Within HSE06 ΔSCF on r2SCAN+rVV10 geometries, a C atom (in C9H21O3Ti; bonded to 3 H and C; one of 6 alike) of the adsorbed product of the step O-H* + Ti(OiPr)4 → O-Ti(OiPr)3* + iPrOH on hydroxylated wurtzite ZnO(0001) (5.6 bridging OH/nm²) (at a coverage of 0.92/nm²) (remark: its lab check passed, but had no case like this; the slab has an unscreened polarization field; the slab's own field lowers the top's lines by roughly 0.2 eV against the substrate's; the product may have lower forms) is found to have a BE(C 1s) relative to E_vac of the surface prior to adsorption (single-line experimental calibration) of 287.81 eV.

A C atom (in C4H12N2Zr; bonded to 3 H and N; one of 4 alike) of the adsorbed product of the step O-H* + O-Zr(NMe2)3* → (O)2Zr(NMe2)2* + HNMe2 (earlier: Zr(NMe2)4 binds at O-H and loses NMe2 as HNMe2) on amorphous InGaZnO4 with 6.9 OH groups/nm² (at a coverage of 0.86/nm²) was studied in HSE06 ΔSCF on r2SCAN+rVV10 geometries (remark: its lab check passed, but had no case like this; one small patch, and a learned potential made the glass; the surface is metastable, as it has a lower form; the product may have lower forms), where its BE(C 1s) relative to E_vac of the surface prior to adsorption (single-line experimental calibration) equals 290.13 eV.

A C atom (bonded to 3 H and Si; one of 3 alike) of intact adsorbed SiHMe3 on clean m-HfO2(001) (at a coverage of 0.95/nm²) was studied in HSE06 ΔSCF on r2SCAN+rVV10 geometries (remark: its lab check passed, but had no case like this; the surface is metastable, as it has a lower form; at best metastable, as a reacted form is lower), where its BE(C 1s) relative to E_vac of the surface prior to adsorption (single-line experimental calibration) equals 289.96 eV.

Within HSE06 ΔSCF on r2SCAN+rVV10 geometries, a C atom (in C4H10AlO; bonded to 3 H and Al) of the adsorbed product of the step Ge-H* + AlMe2(OiPr) → Ge-AlMe(OiPr)* + CH4 on Ge(100)-(2×1), with one H on each dimer atom (coverage 0.78 per nm²) (remark: its lab check passed, but had no case like this; the product may have lower forms) is found to have a BE(C 1s) relative to E_vac of the surface prior to adsorption (single-line experimental calibration) of 288.38 eV.